Computed values

When a Ta atom (bonded to 1 O at 2.07 Å, 5 N at 2.16 to 2.33 Å and 1 Ta at 2.84 Å; bonded to the added O; 1.7 Å into the electrode from the electrode's outer plane) at interstitial O (3.2 Å into the electrode from the electrode's outer plane) in a stack of amorphous HfO2 between TaN(001) electrodes with 4.8 more O per nm² is calculated with LAK ΔSCF on r2SCAN geometries (remark: atoms' shifts narrowly missed their lab check; one small model of the interface; the stack has a lower, rebuilt form; includes a wider rearrangement of the stack), the core-level Ta 4f binding-energy shift (relative to the same atom without the defect) is -0.79 eV.
When the reaction 32/5 Ti5Si3(s) + TiCpCl3(g) → 24/5 Ti5Si4(s) + 3/2 TiCl2(s) + 5/2 TiH2(s) + 5 TiC(s) is calculated with RPBE//rev-vdW-DF2 (remark: this method missed its lab check, putting depositions too far uphill), the electronic reaction energy is -4.80 eV, the reaction free energy with each gas at 1 bar (200 °C) is -3.56 eV, the reaction free energy with each gas at 1 bar (300 °C) is -3.21 eV and the reaction free energy with each gas at 1 bar (400 °C) is -2.85 eV.
We ran DD-r2SCAN on Mg on Si's site next to a vacancy of O in α-quartz SiO2 [P3221] (net spin 0 μB at charge 0 and 1 μB at charge -1, in a metastable form at charge -1) (remark: one vibration describes it poorly; from an extrapolated curve; such values missed their lab check) and found that its Huang Rhys factor (charge -1, from the geometry of charge 0) is 240.
When Cl_C at an a-type edge threading dislocation in silicon carbide (SiC) [P6₃mc, #186] (4H stacking, [0001] line with b = 1/3⟨11-20⟩, glide on (1-100), lowest-energy reconstruction found for the core, single defect per 10.1 Å length of dislocation) is calculated with dielectric-dependent r2SCAN hybrid on r2SCAN geometries (remark: the same calculation in r2SCAN missed its lab check in Si; may not be converged with the cell's size; a better reconstructed core would probably bind less), the binding energy to the dislocation (positive if they attract, Fermi level at mid-gap, charge +1 at the core and +3 in the bulk) is 6.12 eV.
We ran RPBE on r2SCAN geometries on the recoil ejection of Cl from the surface of Cl/Ru(0001) at a coverage of 15.9 atoms/nm² (T = 0 K, cell area A = 0.76 nm², outward recoil ⊥ surface, outermost Cl bound to 1 surface Ru) (remark: the same calculation in r2SCAN missed its lab check on differences between elements' cohesive energies) and found that its frozen-atom removal energy (to take neutral Cl far away with every atom frozen) is 2.51 eV.
We ran r²SCAN on C on O's site next to Sn on Hf's site in monoclinic HfO2 [P21/c] (charge +2, on the O site with 3 Hf at 2.04 to 2.14 Å) (remark: such values missed their lab check) and found that its initial-state O 1s binding-energy shift from the perfect crystal (one atom 2.0 Å from the defect's centre) is 1.62 eV, its initial-state O 1s binding-energy shift from the perfect crystal (one atom 2.2 Å from the defect's centre) is 1.49 eV, its initial-state O 1s binding-energy shift from the perfect crystal (one atom 2.4 Å from the defect's centre) is 0.73 eV, its initial-state O 1s binding-energy shift from the perfect crystal (one atom 2.5 Å from the defect's centre, the lower in value of 2 sorts there) is 0.69 eV, its initial-state O 1s binding-energy shift from the perfect crystal (one atom 2.5 Å from the defect's centre, the higher in value of 2 sorts there) is 1.34 eV and its initial-state O 1s binding-energy shift from the perfect crystal (one atom 3.1 Å from the defect's centre, the lower in value of 2 sorts there) is -0.36 eV.
We ran HSE06 on r2SCAN geometries on a Ga atom (bonded to 4 O; 2.77 Å from the defect) at an O vacancy holding two H (charge +2; as one H on metal and a hydroxyl; the missing O was bonded to 2 Ga and 1 Zn; nearest metals Ga at 1.8 Å, Zn at 1.9 Å, Ga at 2.8 Å, Ga at 3.2 Å and In at 3.5 Å) in amorphous In-Ga-Zn oxide (In:Ga:Zn = 10:1:1) (remark: such values missed their lab check; a learned potential made the glass; the sign means little, as η is near 1) and found that its quadrupole coupling C_Q of ⁷¹Ga is -18.4 MHz.
We ran r2SCAN on HSE06 geometries on Hf on La's site next to Hf on La's site in hexagonal La2O3 [P-3m1] (charge -1, spin 1/2, about C1 symmetry, nucleus: La with 7 O at 2.37 to 3.10 Å, with the most spin) (remark: this charge is never the stable one; the cell is far too small for this state) and found that its net spin on the atom (in its Voronoi cell) is 0.137 electrons.
When one Cu adatom at the triangular-microfaceted B step of the Os(0001) surface is calculated with r2SCAN+rVV10, the energy at the step's foot relative to the terrace is -0.508 eV.
We ran r2SCAN with a full core hole on an O atom (neighbours Ga at 1.86 Å (which has 4 O), Ga at 1.92 Å (5 O), In at 2.12 Å (5 O); 3.59 Å from the defect) at an O vacancy (charge 0; the missing O was bonded to 1 In and 2 Ga; nearest metals Ga at 1.5 Å, In at 1.8 Å, Ga at 2.3 Å, Ga at 3.2 Å and Ga at 3.4 Å) in amorphous ternary oxide containing indium and gallium in a mole ratio of 1 to 5 (remark: such values missed their lab check; a learned potential made the glass) and found that its shift of the onset of the O K-edge absorption (relative to the same atom without the defect) is -0.26 eV and its shift of the centroid of the O K-edge absorption (relative to the same atom without the defect) is 0.27 eV.
When interstitial Ta at the perfect 60° dislocation in silicon (Si) [Fd-3m, #227] (Burgers vector 1/2⟨110⟩, line along ⟨110⟩, glide plane (111), core structure: glide set, with a 5/7 ring and its core atoms paired along the line, one defect per 15.4 Å of line) is calculated with r²SCAN, the distance from Ta to its nearest atom (in the bulk, charge 0) is 2.45 Å, the Löwdin charge of Ta (in the bulk, charge 0) is 0.03 e, the Hirshfeld moment of Ta (in the bulk, charge 0) is 0.33 μB and the relaxation volume (in the bulk, charge 0) is 6.5 Å³.
We ran harmonic transition-state theory on optB88-vdW//rev-vdW-DF2 on the elementary step H₂O₂* → OOH* + H* on O-covered Mo(110) with 10.7 preadsorbed O atoms per nm² (slab cell with a surface area of 1.12 nm²) (remark: the same calculation in rev-vdW-DF2 missed its lab check on clean surfaces' barriers; an adsorbed state may be short-lived; the layer has a lower arrangement that the search missed; only an estimate, as no saddle converged) and found that its log10 of the forward rate constant in s⁻¹ (200 °C) is 3.7, its log10 of the forward rate constant in s⁻¹ (300 °C) is 5.3 and its log10 of the forward rate constant in s⁻¹ (400 °C) is 6.3.
When the reaction Al(iPr-amd)I* → AlI* + iPr-amd* on Al/Cu-terminated θ-CuAl2(101) (iPr-amd: N,N'-diisopropylacetamidinate) is calculated with harmonic transition-state theory on rev-vdW-DF2 (remark: this method missed its lab check on barriers), the log10 of the forward rate constant in s⁻¹ (200 °C) is -0.6, the log10 of the forward rate constant in s⁻¹ (300 °C) is 1.6, the log10 of the forward rate constant in s⁻¹ (400 °C) is 3.2 and the log10 of the backward rate constant in s⁻¹ (300 °C, per site at unit coverages) is 4.1.
When titanium-site cadmium (CdTi) in dititanium nitride (Ti₂N) [P4₂/mnm, #136] is calculated with PBEsol on r2SCAN geometries (remark: not checked against measurements), the solution energy (against bulk Cd and bulk Ti) is 4.16 eV.
We ran r2SCAN+rVV10//rev-vdW-DF2 on the reaction SiClOCH3* → CH3O* + SiCl* on Si-terminated HfSi(210) (axes b < c < a) (remark: the same calculation in rev-vdW-DF2 missed its lab check) and found that its activation barrier from the adsorbed reactant is 0.55 eV.
We ran PBE0-D3(BJ)/SMD//B3LYP-D4 on Hf–N bond scission in HfF₃-NHHf(OH)₃ (oxidized Hf nitride surface cluster) by aqueous HF in the presence of H₃O⁺ (pathway with the new ligand coordinating to the metal first, 3 additional explicit waters, preformed etchant complex at 1 mol/L) (remark: this method missed its lab check; includes the metal's uptake of water; the metal may hold too few waters; forms with a further bridge, which can be much lower, were left out) and found that its Gibbs energy of the reactant complex relative to the separated reactants (25 °C) is -196.8 kJ/mol, its Gibbs energy of the first transition state relative to the separated reactants (Hf-F forms, 25 °C) is -162.9 kJ/mol, its Gibbs energy of the intermediate relative to the separated reactants (with the bond whole and a new group other than water on the metal, 25 °C) is -229.0 kJ/mol, its Gibbs energy of the second transition state relative to the separated reactants (Hf-N breaks, 25 °C) is -174.4 kJ/mol and its Gibbs energy of the product complex relative to the separated reactants (25 °C) is -308.6 kJ/mol.
We ran RPBE//r2SCAN+rVV10 on the reaction In(CH3)2* → InCH3* + CH3* (decomposition of an adsorbed fragment; the group's CH3 moves to a surface Ga atom that is three or more bonds from its site, and its In atom bonds to a surface As atom that is two bonds from its site) at two bonded surface atoms (Ga-CH3 and As-In(CH3)2) on otherwise unpassivated GaAs(110) surface (in-plane supercell area 1.35 nm²) (remark: r2SCAN+rVV10 missed its lab check on barriers; the saddle covers only part of the step; the surface rearranged as it relaxed) and found that its activation barrier (from the start of the path) is 0.36 eV.
When the etch step *InF3 + HF(g) → *InF3-F + H (on 1 O) (HF splitting its H-F bond) on bixbyite-structure In₂O₃(111) after fluorination, 10.1 F·nm⁻² (at a site with one In that starts bonded to O at 2.09, O at 2.17, O at 2.29, F at 2.11, F at 2.16 and F at 2.24 Å, 1.78 nm² cell) is calculated with transition-state theory on HSE06-D3(BJ)//r2SCAN+rVV10 (remark: not checked against measurements; a barrierless path may exist; a higher saddle may lie on the way; a lower path may exist; a surface atom is also pulled from its site; the surface has many forms, and lower ones may exist), the log10 of the rate of crossing the barrier in s⁻¹ (from the gas at 1 Torr, per free site, 250 °C) is -2.7, the log10 of the rate of crossing the barrier in s⁻¹ (from the gas at 1 Torr, per free site, 600 °C) is -0.6, the log10 of the rate constant of crossing the barrier in s⁻¹ (from the adsorbed state, 25 °C) is -9.2, the log10 of the rate constant of crossing the barrier in s⁻¹ (from the adsorbed state, 250 °C) is 0.4 and the log10 of the rate constant of crossing the barrier in s⁻¹ (from the adsorbed state, 600 °C) is 5.6.
When t-Hf₀.₅Zr₀.₅O₂:Sr (P42/nmc) with 3.12% Sr on the cation sublattice and 1.56% charge-compensating V_O on the O sublattice (epitaxial constraint: polar phase (001), biaxial strain 0%, orientation of lowest energy for this phase, 1 SQS, Zr₁₆Hf₁₅SrO₆₃) is calculated with HSE06 on r2SCAN+rVV10 geometries (remark: not checked against measurements; the tetragonal cell is distorted, and is tetragonal only on average), the highest filled level relative to the polar Pca21 film's (aligned at the anions) is 0.00 eV and the lowest empty level relative to the polar Pca21 film's (aligned at the anions) is 0.47 eV.
We ran HSE06 on r2SCAN geometries on a Zn atom (bonded to 4 O; to 5 O without the defect; 2.17 Å from the defect) at an O vacancy (charge +2; the missing O was bonded to 2 In, 1 Ga and 1 Zn; nearest metals Ga at 2.0 Å, In at 2.1 Å, Zn at 2.2 Å, In at 2.2 Å and In at 3.4 Å) in amorphous InGaZnO_x (In/Ga/Zn molar ratio 3/2/1) (remark: such values missed their lab check; a learned potential made the glass) and found that its quadrupole coupling C_Q of ⁶⁷Zn is 14.4 MHz.
When N on Si's site near the interface of pseudomorphic Si0.75Ge0.25 on Si(001) (2.4 Å into the Si0.75Ge0.25 from interface 1, at a site bonded to 4 Si, Fermi level at the VBM of Si0.75Ge0.25, against N2 molecules and Si) is calculated with HSE (remark: one site in one model; not checked against measurements), the formation energy (charge +1) is 1.54 eV, the formation energy (charge 0) is 1.70 eV and the formation energy (charge -1) is 2.30 eV.
When Ge on Sb's site in stibnite Sb2S3 [Pnma] (on the 4c site with 5 S neighbours at a mean 2.70 Å) is calculated with HSE, the distance from the Ge atom to its nearest neighbour, S (charge +1) is 2.19 Å, the displacement of the Ge atom from the lattice site (charge +1) is 0.99 Å, the distance from the Ge atom to its nearest neighbour, S (charge -1) is 2.37 Å and the displacement of the Ge atom from the lattice site (charge -1) is 0.03 Å.
We ran LAK on r2SCAN geometries on a Ga atom (bonded to 4 O; to 5 O without the defect; 2.19 Å from the defect) at an O vacancy (charge +2; the missing O was bonded to 3 Ga; nearest metals Ga at 2.0 Å, Ga at 2.2 Å, Ga at 2.2 Å, Ga at 3.1 Å and Ga at 3.6 Å) in amorphous ternary oxide containing gallium and zinc in a mole ratio of 5 to 1 (remark: such values missed their lab check; a learned potential made the glass) and found that its quadrupole coupling C_Q of ⁷¹Ga is 22.1 MHz.
When an Al dangling bond (backed by three N) with added O near the interface of Si3N4 on the polar faces of Al0.25Ga0.75N (0.7 Å into the Al0.25Ga0.75N from interface 1, the metal face, (0001), of Al0.25Ga0.75N against Si3N4) is calculated with HSE (remark: one site in one model; the passivant also bonds to other atoms; the defect moves or rebonds away from this site), the net spin moment (charge state -1) is 0.00 μB, the length of the O atom's shortest bond, to Si (charge state -1) is 1.606 Å and the intrinsic atomic orbital (IAO) charge of the O atom (charge state -1) is -0.94 e.